Simulation summary

HSE06 predicts that Cl substituting for Te (site 2 of 2) in ScTe (P63/mmc) (1 in 16) has a substitution energy of 0.66 eV.

vdW-DF-cx predicts that Zn_Ag in HfZrAg (P4/nmm) (substituted fraction x = 1/8) (remark: doubtful: it includes the strain energy of another functional's geometry) has a substitution energy of -0.16 eV.

PBEsol predicts that Nb_V in VIr₆Rh (P4/mmm) (substituted fraction x = 1/4) has a substitution energy of -0.16 eV.

PBEsol gives P_B in aluminum diboride (P6/mmm) (substituted fraction x = 1/48) (remark: doubtful) a substitution energy of 2.59 eV.

PBEsol gives Co_Ru (next to 11 Cu and 1 Ru) in Ru₃Cu₈ (C2/m) (substituted fraction x = 1/9) a substitution energy of -0.30 eV.

HSE06 predicts that Zn_Al (4-fold site) in dicalcium aluminate (Fmmm) (substituted fraction x = 1/8) (remark: doubtful: it includes the strain energy of another functional's geometry) has a substitution energy of 6.48 eV.

PBEsol gives Ti substituting for Sc in Sc4Ru3In (P4/mmm) (1 in 16) a substitution energy of -0.01 eV.

r2SCAN gives Pt_Ni (site 1 of 3) in Ni₇Sn (P6̄m2) (substituted fraction x = 1/21) a substitution energy of -0.64 eV.